Computed values

PBEsol+U predicts that a neutral O interstitial in BaZnGa2Al (I-4m2) (25-atom cell) has a near-Fermi-level density of states (DOS, window half-width ≈ 0.4 eV) of 0.355 states/eV per atom.